Ca₂Ge₂RhRu in No. 115; GGA-PBEsol; mean atomic volume 20.0 Å^3/atom
Mg₆S₂Se₅Zn in No. 160; r2SCAN meta-GGA; formation energy -1.42 eV/atom
F₄La₂SrTe₂ in No. 139; vdW-DF2; calculated minimum direct energy gap 1.210 eV
Au3CuAg2 in C2/m; rev-vdW-DF2; mean density of states in a window of roughly ±0.2 eV centred on E_F 0.262 states/eV per atom
Ca₄N₄Sn in No. 2; PET-OMat-S (machine-learned potential); lowest q = 0 optical phonon frequency ν_opt (minus sign if imaginary) 107.1 cm⁻¹
AuHfIrPt in No. 47; vdW-DF3-opt1 (remark: without LO-TO splitting); ω_max(Γ) 171 cm⁻¹
ordered In₀.₆Ga₀.₂Al₀.₂Sb in No. 8, pressurized to 4 GPa; GGA-PBEsol; mean atomic volume 29.9 Å^3/atom
Al₂Ge in No. 194; rev-vdW-DF2; lowest q = 0 optical phonon frequency ν_opt (minus sign if imaginary) 38.43 cm⁻¹
AuCu₂In₂PdZr₂ in No. 115; HSE12s; calculated band-gap energy 0.00 eV
CsSrInCl6 in P312; optB88-vdW; c33 10.28 GPa; c44 7.69 GPa; ν_VRH 0.352; v_L (polycrystal) 2.622 km s⁻¹; transverse sound velocity v_t of the polycrystalline aggregate 1.254 km s⁻¹; θ_D from the mean sound velocity 126.9 K
GaNi₈ in No. 139; r2SCAN+rVV10; total magnetic moment per atom 0.47 μB/atom
D022 Ni₃V, under +2.25% shear between [100] and [001]; PET-OMat-S (machine-learned potential); lowest q = 0 optical phonon frequency ν_opt (minus sign if imaginary) 201.5 cm⁻¹
NRuW in No. 74; GGA-PBEsol; mean density of states in a window of roughly ±0.2 eV centred on E_F 0.633 states/eV per atom; unscreened plasma energy averaged over polarisation directions 4.142 eV; direction-averaged ρλ 10.79 10⁻¹⁶ Ω m²
NbRuSi in I4mm; HISS; calculated band-gap energy 0.00 eV [measured: NbRuSi (TiFeSi type, oI36, Ima2): band gap 0 eV (a metal, no gap)]
TiTaC2 in P4mm; HSE06 hybrid DFT (remark: doubtful: it includes the strain energy of another functional's geometry); formation energy -0.94 eV/atom
Cl₅Fr₂NbSe in No. 107, under uniaxial strain of -1.5% in the [001] direction; r2SCANh; calculated band-gap energy 2.57 eV